Simulation summary

r2SCAN run on O vacancy with 2 neighboring O replaced by 2 N, near the a-SiO2/a-InGaZnO4 interface, 0.7 angstroms inside the InGaZnO4 (amorphous) from interface 2 (remark: one site in one model; one charge is only metastable; its depth differs with its charge; the same calculation in HSE06 missed its lab check) finished: transition level above valence band of amorphous InGaZnO4 (+1/0) = 1.88 eV, transition level above valence band of amorphous InGaZnO4 (0/-1) = 2.84 eV, transition level above valence band of amorphous InGaZnO4 (0/-2) = 2.31 eV, transition level above valence band of amorphous InGaZnO4 (-1/-2) = 1.77 eV